{"formula": "amorphous HfO2 with 6.7 OH per nm², carrying the product of O-H* + CoCp2 → O-Co(C5H5)* + CpH", "case": "reaction Co(C5H5)* + H2 → CoH* + CpH, 1.19 nm² cell", "xc": "ωB97M-V//r²SCAN+rVV10", "remark": "not checked against measurements; one patch of a glass that a learned potential made; the precursor's own reaction is doubtful; the reference surface relaxed to a lower form", "reaction energy to the adsorbed products, relative to the separated reactants [eV]": 0.91, "reaction energy between isolated reactants and isolated products [eV]": 1.50, "desorption energy of the gaseous by-product [eV]": 0.59}